When a t-Hf$_{0.5}$Zr$_{0.5}$O$_2$ (101) slab in vacuum (P42/nmc, 5 cation layers) (indexed using lattice parameters 3.6, 3.6 and 5.2 Å, alternating planes of hafnium and zirconium, uptake of 2 H$_2$O per 45 Å² cell on each face) is calculated with r2SCAN+rVV10 (remark: not checked against measurements; it may have no barrier to the lower form; sensitive to the arrangement of H; only metastable), the average cation–OH bond length for OH coordinated to 3 cations on the higher-vacuum-level face is 2.33 Å and the mean q$_{Bader}$ of OH bound to 3 cations (face with higher E$_{vac}$) is -0.69 e.

When a substrate-free ZrO$_2$ film 5 cation layers thick, cut parallel to the (111) plane of the cubic Fm-3m crystal (2 H$_2$O adsorbed on each surface per 45 Å² cell) is calculated with r2SCAN+rVV10 (remark: not checked against measurements; the film left that phase as it relaxed, and what it became depends on the search), the ⟨M–OH⟩ bond length for surface OH shared by 3 metal centers is 2.34 Å and the average Bader charge per surface OH group with 3 cation neighbors is -0.70 e.